Computed values

Ag$_{2}$Ga$_{2}$Te$_{3}$S in C2 was studied in r2SCAN+rVV10, where its ρ$_{calc}$ equals 5.79 g/cm^3, its E$_{compound}$ − E$_{competing}$ phases equals 20 meV atom⁻¹ and its cohesive energy equals 3.24 eV/atom. Within r²SCAN, Cd$_{2}$SiO$_{4}$ in Pnma is found to have a ρ$_{calc}$ of 4.85 g/cm^3, an E$_{compound}$ − E$_{competing}$ phases of 47 meV atom⁻¹ and a cohesive energy of 4.62 eV/atom. TiOF in P4/mmm was studied in r2SCAN+rVV10, where its ρ$_{calc}$ equals 4.32 g/cm^3, its E$_{compound}$ − E$_{competing}$ phases equals 3 meV atom⁻¹, its cohesive energy equals 6.31 eV/atom and its total density of states (TDOS) at E$_{F}$ equals 0.38 per eV per atom. Measurements on TiOF (rutile, P42/mnm) find a density of 4.22 g/cm³ (X-ray density, X-ray cell). Within r²SCAN, AgGe4Te5 in I4/mmm is found to have a ρ$_{calc}$ of 6.62 g/cm^3, an E$_{compound}$ − E$_{competing}$ phases of 66 meV atom⁻¹, a cohesive energy of 2.98 eV/atom and a total density of states (TDOS) at E$_{F}$ of 0.32 per eV per atom.